Calculations on VSi2O6 [#15] with HSE06 yield a formation enthalpy of -2.75 eV per atom.